Calculated properties

Q: What does r2SCAN+rVV10 give for hexagonal AgBi (space group #194)?
A: The mean Bader charge on silver atoms is -0.17 e and the mean Bader charge on bismuth atoms is 0.17 e.